Q: What does r2SCAN+U give for Na₃ScCr₂O₆ (C2/m)?
A: The mean Na Bader volume is 7.6 Å^3, the mean Sc Bader volume is 8.1 Å^3, the mean Cr Bader volume is 8.0 Å^3 and the mean O Bader volume is 13.5 Å^3.

Q: What does HSE06 hybrid DFT give for PbGa₂NpBr₈ (P2/m)?
A: The theoretical band gap is 1.38 eV.